formula	theory	remark	result	observed
Pm-3m YbHg(110) on Fddd Sc2S3(001)	r²SCAN+rVV10 with HSE06 band edges	this method failed a lab check: a barrier's change between two metals on one substrate	Schottky barrier to the conduction band 0.209 eV; Schottky barrier to the valence band 1.72 eV	-
Pm-3m ScPt3 (100) on a P-3m1 CaZn2P2 (10-11) substrate	r²SCAN+rVV10 with HSE06 band edges	this method failed a lab check: a barrier's change between two metals on one substrate	Schottky barrier to the conduction band 1.03 eV; Schottky barrier to the valence band 0.463 eV	-
Fm-3m Ir (110) on a Pnma SrTa2O6 (100) substrate	r²SCAN+rVV10 with HSE06 band edges	this method failed a lab check: a barrier's change between two metals on one substrate	Schottky barrier to the conduction band 1.20 eV; Schottky barrier to the valence band 3.61 eV	-
I4/mmm TaNi2 (001) on a P-1 In4Sn3O12 (01-1) substrate	r²SCAN+rVV10 with HSE06 band edges	this method failed a lab check: a barrier's change between two metals on one substrate	Schottky barrier to the conduction band -0.306 eV; Schottky barrier to the valence band 3.09 eV	-
Pbcn Mo2C(010) on P4/ncc Sr3SiO5(110)	r²SCAN+rVV10 with HSE06 band edges	this method failed a lab check: a barrier's change between two metals on one substrate	Schottky barrier to the conduction band 2.32 eV; Schottky barrier to the valence band 3.29 eV	-
Ir2Si contact on Si (001)	r²SCAN with HSE06 band edges	-	Schottky barrier to the conduction band 0.742 eV; Schottky barrier to the valence band 0.377 eV	-
I4/mcm CoSn2 (101) on a P63mc AlN (11-20) substrate, fit 4	r²SCAN+rVV10 with HSE06 band edges	this method failed a lab check: a barrier's change between two metals on one substrate	Schottky barrier to the conduction band 2.55 eV; Schottky barrier to the valence band 3.09 eV	-
Pb contact on CdS (0001)	r²SCAN with HSE06 band edges	this method failed a lab check: a barrier's change between two contacts on one III–V crystal; this method failed a lab check: a barrier's change between two nitrides or other such compounds on Si or Ge	Schottky barrier to the conduction band 0.0616 eV; Schottky barrier to the valence band 2.10 eV	Pb on CdS: Schottky barrier for electrons = 0.59 eV (300 K, n-type)
Im-3m Ta (110) on a R-3m Ba3As2O8 (01-12) substrate	r²SCAN+rVV10 with HSE06 band edges	this method failed a lab check: a barrier's change between two metals on one substrate	Schottky barrier to the conduction band 1.53 eV; Schottky barrier to the valence band 4.74 eV	-
Ccce AuSn4 (001) on an I41/amd ZrSiO4 (100) substrate	r²SCAN+rVV10 with HSE06 band edges	this method failed a lab check: a barrier's change between two metals on one substrate	Schottky barrier to the conduction band 1.90 eV; Schottky barrier to the valence band 4.59 eV	-
Fm-3m ScAs (100) on a Fm-3m HgF2 (110) substrate, fit 2	r²SCAN+rVV10 with HSE06 band edges	this method failed a lab check: a barrier's change between two metals on one substrate	Schottky barrier to the conduction band -0.277 eV; Schottky barrier to the valence band 2.76 eV	-
Ag (001) bonded to ZnO (10−10) (wurtzite type)	r²SCAN+rVV10 with HSE06 band edges	-	Schottky barrier to the conduction band 0.283 eV	Ag on ZnO: Schottky barrier for electrons = 0.8 eV ((000-1) face, chemically cleaned, air exposed, C-V)